crystal; system; functional; remark; result
SiO2 on Si(110); "Si atom (bonded to 4 Si at 2.35 to 2.36 Å; 2.5 Å from the defect's centre; 8.4 Å into the Si from the interface) at interstitial H (charge -1; 8.2 Å into the Si from the interface) in a stack"; PBEsol ΔSCF on HSE06 geometries; "atoms' shifts narrowly missed their lab check; one small model of the interface; the frozen core made Si's shifts 12% too large in test molecules"; "Si 2p core-level binding-energy shift ΔE_B from the average peak position inside the pristine silicon -0.32 eV; Si 2p initial-state shift with respect to the average binding energy in the interior of the silicon without the defect -0.32 eV; final-state shift ΔE_FS(Si 2p) from the mean line inside defect-free Si 0.00 eV"
nitrogen-containing SiO2 on the ±(0001) surfaces of 4H-SiC; "Si atom (bonded to 4 C at 1.85 to 1.91 Å; 3.6 Å from the defect's centre; 5.7 Å into the 4H-SiC from the interface at the Si face (0001) of 4H-SiC) at interstitial H (charge -1; 7.1 Å into the 4H-SiC from the interface at the C face (000-1) of 4H-SiC) in a stack"; PBEsol ΔSCF on HSE06 geometries; "atoms' shifts narrowly missed their lab check; one small model of the interface; the frozen core made Si's shifts 12% too large in test molecules"; "Si 2p core-level shift relative to the mean binding energy inside defect-free 4H-SiC -0.32 eV; silicon 2p chemical shift excluding final-state screening, referred to the average photoemission line inside the defect-free SiC (4H polytype) -0.32 eV; Si 2p binding energy shift due to final-state effects, relative to the average inside the 4H-SiC with the defect absent 0.00 eV"
SiO2 film on Si3N4; "Si atom (bonded to 1 O at 1.61 Å, 2 N at 1.67 to 1.80 Å and 1 Cl at 2.02 Å; bonded to the added Cl; 0.8 Å into the amorphous Si3N4 from the interface) at a Si dangling bond (backed by two N and one O) with added Cl (charge 0; 0.1 Å into the amorphous SiO2 from the interface) in a stack"; r2SCAN ΔSCF on HSE06 geometries; "atoms' shifts narrowly missed their lab check; one small model of the interface; the frozen core made Si's shifts 12% too large in test molecules"; Si 2p BE shift vs. the same atom without the defect 0.67 eV
Si-I; O–Li complex (O_i–Li_i), charge +1, atom: Si with 1 O at 1.65 Å, 3 Si at 2.32 to 2.36 Å and 1 Li at 2.55 Å, 1.7 Å from the defect; PBEsol ΔSCF on r2SCAN geometries; "such values missed their lab check; one k-point can split like atoms by about 0.3 eV; the frozen core may make Si's shifts 10 to 20% too large"; Si 2p core-level shift relative to the perfect crystal 1.00 eV